Within HSE06, Ga2AsP [#26] ((1,1) superlattice) is found to have an average distance between As and its 4 nearest neighbours of 2.449 Å.